Calculated properties

diamond (C), substitutional cadmium (Cd_C), charge -2 | HSE06 (partly with r2SCAN force constants) + T-matrix (remark: not checked against measurements; from a small supercell, whose images affect the defect strongly) | resonant phonon-scattering frequency: 5.9 THz
ZB GaAs, hydrogen atom occupying an arsenic lattice site (H_As), charge -2, H relaxed off the site, like an interstitial beside a vacancy | r2SCAN + T-matrix (remark: not checked against measurements; the defect's scattering is probably a little low; a weak resonance can come from the cell's size; rough, as an atom is too loosely held to be harmonic) | resonant phonon-scattering frequency: 0.84 THz
B1 MgO, cobalt atom occupying a magnesium lattice site (Co_Mg), neutral, 3 unpaired electrons | r2SCAN + T-matrix (remark: not checked against measurements; leaves out scattering by the defect's spin or reorientation) | resonant phonon-scattering frequency: 5.8 THz
zinc-blende BP, ruthenium atom occupying a boron lattice site (Ru_B), charge +1 | r2SCAN + T-matrix (remark: not checked against measurements) | resonant phonon-scattering frequency: 4.0 THz
4H-SiC (space group P63mc), As on Si's site, 4H polytype, quasi-cubic (k) Si site, charge +1 | HSE06 (partly with r2SCAN force constants) + T-matrix (remark: not checked against measurements; the defect's scattering is probably a little low; a weak resonance can come from the cell's size) | resonant phonon-scattering frequency: 6.5 THz
c-In2O3, O vacancy, neutral | PBEsol (partly with r2SCAN force constants) + T-matrix (remark: not checked against measurements; a lower structure may have been missed; this charge state may not be the stable one) | resonant phonon-scattering frequency: 1.4 THz
α-Al2O3 (space group R-3c), Si on O's site, charge +4, Si relaxed off the site, like an interstitial beside a vacancy | PBEsol (partly with r2SCAN force constants) + T-matrix (remark: not checked against measurements; the defect's scattering is probably a little low; a weak resonance can come from the cell's size) | resonant phonon-scattering frequency: 3.4 THz
rhombohedral ZnInGaO4 (space group #160), lanthanum atom occupying a zinc lattice site (La_Zn), ordered model, charge +1 | HSE06 (partly with r2SCAN force constants) + T-matrix (remark: not checked against measurements; the defect's scattering is probably a little low; a weak resonance can come from the cell's size; the real, disordered material conducts heat much less well) | resonant phonon-scattering frequency: 1.6 THz
zinc-blende InP, molybdenum atom occupying an indium lattice site (Mo_In), charge +1, 2 unpaired electrons | r2SCAN + T-matrix (remark: not checked against measurements; the defect's scattering is probably a little low; a weak resonance can come from the cell's size; leaves out scattering by the defect's spin or reorientation) | resonant phonon-scattering frequency: 2.9 THz
cubic BN, hydrogen interstitial (H_i), charge +1 | r2SCAN + T-matrix (remark: not checked against measurements; the defect's scattering is probably a little low; a weak resonance can come from the cell's size; rough, as an atom is too loosely held to be harmonic) | resonant phonon-scattering frequency: 9.1 THz
wurtzite AlN (space group #186), platinum atom occupying an aluminum lattice site (Pt_Al), charge -3, Pt relaxed off the site | r2SCAN + T-matrix (remark: not checked against measurements; the defect's scattering is probably a little low; a weak resonance can come from the cell's size) | resonant phonon-scattering frequency: 1.9 THz
diamond cubic Si (space group #227), arsenic interstitial (As_i), charge +1 | r2SCAN + T-matrix (remark: not checked against measurements) | resonant phonon-scattering frequency: 2.1 THz
cubic BAs (space group F-43m), interstitial O, neutral | HSE06 (partly with r2SCAN force constants) + T-matrix (remark: not checked against measurements; from a small supercell, whose images affect the defect strongly; rough, as an atom is too loosely held to be harmonic) | resonant phonon-scattering frequency: 1.5 THz
wurtzite GaN (space group P63mc), Se on N's site, charge +1 | HSE06 (partly with r2SCAN force constants) + T-matrix (remark: not checked against measurements; the defect's scattering is probably a little low; a weak resonance can come from the cell's size) | resonant phonon-scattering frequency: 3.3 THz
wurtzite BeO (space group P63mc), B on Be's site, charge -1, B relaxed off the site | HSE06 (partly with r2SCAN force constants) + T-matrix (remark: not checked against measurements; the defect's scattering is probably a little low; a weak resonance can come from the cell's size) | resonant phonon-scattering frequency: 5.2 THz
zinc-blende GeSi (space group F-43m), Hf on Ge's site, ordered model, neutral, Hf relaxed off the site | r2SCAN + T-matrix (remark: not checked against measurements; the real, disordered material conducts heat much less well) | resonant phonon-scattering frequency: 1.3 THz
B3 AlP, beryllium atom occupying an aluminum lattice site (Be_Al), charge -1 | r2SCAN + T-matrix (remark: not checked against measurements; the defect's scattering is probably a little low; a weak resonance can come from the cell's size) | resonant phonon-scattering frequency: 6.5 THz
zinc-blende GaP (space group #216), chlorine atom occupying a phosphorus lattice site (Cl_P), charge +2 | HSE06 (partly with r2SCAN force constants) + T-matrix (remark: not checked against measurements; the defect's scattering is probably a little low; a weak resonance can come from the cell's size) | resonant phonon-scattering frequency: 2.1 THz
wurtzite ZnO (space group #186), arsenic atom occupying an oxygen lattice site (As_O), charge -1 | HSE06 (partly with r2SCAN force constants) + T-matrix (remark: not checked against measurements; the defect's scattering is probably a little low; a weak resonance can come from the cell's size) | resonant phonon-scattering frequency: 2.0 THz
zinc-blende ZnSe, beryllium atom occupying a zinc lattice site (Be_Zn), neutral | r2SCAN + T-matrix (remark: not checked against measurements; a lower structure may have been missed; this charge state may not be the stable one) | resonant phonon-scattering frequency: 3.1 THz
β-Ga2O3, arsenic atom occupying an oxygen lattice site (As_O), threefold (two tetrahedral Ga neighbors) O site, charge +1 | PBEsol (partly with r2SCAN force constants) + T-matrix (remark: not checked against measurements; the defect's scattering is probably a little low; a weak resonance can come from the cell's size) | resonant phonon-scattering frequency: 1.8 THz
diamond-cubic Ge, aluminum interstitial (Al_i), charge +1 | r2SCAN + T-matrix (remark: not checked against measurements) | resonant phonon-scattering frequency: 4.2 THz
rutile GeO2 (space group #136), yttrium atom occupying a germanium lattice site (Y_Ge), charge -1 | r2SCAN + T-matrix (remark: not checked against measurements; the defect's scattering is probably a little low; a weak resonance can come from the cell's size; rough, as an atom is too loosely held to be harmonic) | resonant phonon-scattering frequency: 1.1 THz
zinc-blende GaSb (space group #216), silicon atom occupying a gallium lattice site (Si_Ga), charge +1 | PBEsol (partly with r2SCAN force constants) + T-matrix (remark: not checked against measurements; the defect's scattering is probably a little low; a weak resonance can come from the cell's size; the host's gap nearly or wholly closes in this functional) | resonant phonon-scattering frequency: 2.4 THz
β-Si3N4 (space group #176), zinc atom occupying a silicon lattice site (Zn_Si), charge -2 | HSE06 (partly with r2SCAN force constants) + T-matrix (remark: not checked against measurements; the defect's scattering is probably a little low; a weak resonance can come from the cell's size; this method makes the pure crystal's conductivity far too high) | resonant phonon-scattering frequency: 4.8 THz